Calculated properties

GGA-PBE gives RbCoF3 in Pm-3m a computed E$_{gap}$ of 0.00 eV. GGA-PBE gives Ba4PdO6 in R-3c (+1.6% biaxial strain in the (10-10) plane) a computed E$_{gap}$ of 1.24 eV. GGA-PBEsol gives orthorhombic Au$_{3}$Sb$_{2}$Sn in #65 a computed E$_{gap}$ of 0.00 eV. In experiments on unstrained InP (zincblende, F-43m), the band gap is 1.41 eV (0 K). GGA-PBEsol predicts that zinc-blende InP in F-43m (-2.25% uniaxial strain along [110], other dimensions held) has a computed E$_{gap}$ of 0.58 eV.